DFT results

Task: estimate the HSE06 result for CuMn2InTe4 (I-42m).
Answer: net magnetic moment 0.0 μB per atom

Q: What does r2SCAN give for CaPbCdO₂ICl (Cm, no. 8)?
A: The static dielectric constant is 12.

Task: estimate the r2SCAN result for NbMoGe4 (C2/m).
Answer: calculated band gap 0.0 eV

Q: What does PET-OMAD-S (machine-learned potential) give for Cd₃MgSe₄ (I4̄2m, no. 121)?
A: The lowest optical phonon at the zone centre (negative if imaginary) is 42.79 cm⁻¹.

Q: What does PBEsol give for HfZr₃Sn₂N₂ (P3m1, no. 156)?
A: The calculated band gap is 0.0 eV.

Task: estimate the r2SCAN result for tetragonal cuprous mercuric iodide (ε = +3% along [001], all other strain components zero).
Answer: energy relative to the unstrained cell 2.219 meV/atom and uniaxial stress, positive in tension 0.695 GPa

Task: estimate the r2SCAN result for Zr2TaSi2 (P4/mbm).
Answer: density of states within about 0.2 eV of the Fermi level 0.382 states/eV per atom

Q: What does PBEsol give for B19 MoRh (Pmma) (+1.2% uniaxial strain along [010])?
A: The volume is 14 Å³ per atom.

Task: estimate the PBEsol result for Zr₄AgZn (P4/mmm, no. 123) (remark: without LO-TO splitting).
Answer: highest zone-center phonon frequency 200 cm⁻¹

Q: What does HSE06 give for ZrV₂B₂ (I4/mmm, no. 139) (remark: doubtful: it includes the strain energy of another functional's geometry)?
A: The formation energy is -0.7 eV per atom.

Q: What does PBEsol give for Fe₂PtPd (Cmmm, no. 65)?
A: The density of states within about 0.2 eV of the Fermi level is 0.644 states/eV per atom, the mean Fermi velocity is 4.346 10⁵ m/s, the spin polarisation near the Fermi level is -43.33 %, the shear modulus (Hill average) is 99.96 GPa, the Young's modulus (Hill average) is 259.6 GPa and the largest spin moment on one atom is 2.908 μB.

Q: What does PBEsol give for Ta₄WNb (P4/mmm, no. 123)?
A: The resistivity at 300 K is 14 μΩ cm.